DFT-PBEsol gives CuGaHg2SSe3 (space group P1) a configurational energy relative to the ordered Cm structure containing 67% unlike pairs of -13.09 meV/atom.